Simulation summary

the reactant complex of the gas-phase ligand exchange SiCl(CH3)3 + AlH3 → SiHCl(CH3)2 + AlH2(CH3), singlet
functional: PW6B95-D3(BJ)//ωB97X-D3(BJ)
remark: not checked against measurements
relative enthalpy at 298 K (vs. separated reactants): -49.1 kJ mol⁻¹

the reactant complex of the gas-phase reaction MoOCl4 + B(OH)(OSiH3)2 → MoO(OB(OSiH3)2)Cl3 + HCl, singlet; second reactant: a molecular model of boron's hydroxyl; surface modeled: silica
functional: ωB97M-V//ωB97X-D3(BJ)
remark: not checked against measurements
relative enthalpy at 298 K (vs. separated reactants): -49.0 kJ mol⁻¹

an intermediate of the gas-phase insertion Ti(CH3)Cl3 + SiH2 → Ti(SiH2Cl)(CH3)Cl2, singlet, with both the old and the new bonds
functional: r2SCAN-D4//ωB97X-D3(BJ)
remark: not checked against measurements
relative enthalpy at 298 K (vs. separated reactants): -143.4 kJ mol⁻¹

intermediate of the gas-phase oxidative addition RhCp + Si2H6 → Rh(SiH3)2Cp, total spin 1, having the pre-existing bonds as well as the new ones
functional: PW6B95-D3(BJ)//ωB97X-D3(BJ)
remark: not checked against measurements
relative enthalpy at 298 K (vs. separated reactants): -136.3 kJ mol⁻¹